{"compound": "Al2BaS2Se2", "space_group": "No. 66", "method": "mBJ", "electron effective mass m* [m_0]": 0.64}
{"compound": "Ga2SrS4", "space_group": "No. 97", "method": "DFT-HSE06", "electron effective mass m* [m_0]": 0.42}
{"compound": "Sn2PtS6", "space_group": "C2/m", "method": "rev-vdW-DF2", "electron effective mass m* [m_0]": 0.47}
{"compound": "SnPbCdZnRb4", "space_group": "No. 8", "method": "vdW-DF-cx", "remark": "doubtful: the gap is so narrow that the bands may be inverted", "electron effective mass m* [m_0]": 0.41}
{"compound": "InK3F4", "space_group": "No. 160", "method": "DFT-r2SCAN", "electron effective mass m* [m_0]": 0.74}
{"compound": "Hg3InGa2Te3I3", "space_group": "P31m", "method": "optB86b-vdW", "electron effective mass m* [m_0]": 0.11}
{"compound": "Tl2MnSnCl6", "space_group": "R-3", "method": "DFT-HSE06", "remark": "not the ground state", "electron effective mass m* [m_0]": 0.60}
{"compound": "SrAg2S2", "space_group": "P-3m1", "method": "DFT-PBEsol", "electron effective mass m* [m_0]": 0.14}
{"compound": "CdHg2S3", "space_group": "Cmc21", "method": "v2-sregTM", "remark": "doubtful: the gap is so narrow that the bands may be inverted", "electron effective mass m* [m_0]": 0.04}
{"compound": "TiAg2MgS4", "space_group": "No. 82", "method": "DFT-HSE06", "remark": "doubtful", "electron effective mass m* [m_0]": 1.10}
{"compound": "HfZrNi2GaSb", "space_group": "Fdd2", "method": "DFT-PBEsol", "remark": "doubtful", "electron effective mass m* [m_0]": 0.54}
{"compound": "Ga4ZnMgSe6Te2", "space_group": "No. 5", "method": "HSE12", "electron effective mass m* [m_0]": 0.19}
{"compound": "In2Ga4Te5Se", "space_group": "Cm", "system": "sheet, 1 layer", "method": "rVV10", "electron effective mass m* [m_0]": 0.25}
{"compound": "Ga3Al3N5P", "space_group": "No. 1", "method": "DFT-PBEsol", "electron effective mass m* [m_0]": 0.21}
{"compound": "Sn2NbTa3O12", "space_group": "No. 1", "method": "DFT-PBEsol", "remark": "doubtful", "electron effective mass m* [m_0]": 1.90}
{"compound": "In3P2Sb", "space_group": "No. 36", "method": "HISS+SOC", "electron effective mass m* [m_0]": 0.07}